DFT results

- monoclinic HfO2 (P2_1/c, no. 14), Se(O) center, charge +3, spin 1/2, on the O site with 3 Hf at a mean 2.08 Å, about C1 symmetry, nucleus: O with 1 Se at 1.98 Å and 3 Hf at 2.13 to 2.24 Å, 1.98 Å from the atom with the most spin: r2SCAN on HSE06 geometries (remark: this charge is never the stable one) ¹⁷O quadrupole coupling constant -5.37 MHz, spin-up minus spin-down electron count in the atom's Voronoi cell 0.091 electrons
- theta-Al2O3, Ga(Al)–Si(Al) pair, charge 0, spin 1/2, on the Al site with 4 O at a mean 1.77 Å and the Al site with 4 O at a mean 1.77 Å, about C1 symmetry, nucleus: O with 1 Si at 1.68 Å and 2 Al at 1.90 to 1.95 Å, 1.68 Å from the atom with the most spin: HSE06 (remark: this charge is never the stable one; the sign means little, as η is near 1) ¹⁷O quadrupole coupling constant 3.91 MHz, quadrupolar asymmetry parameter ηQ 1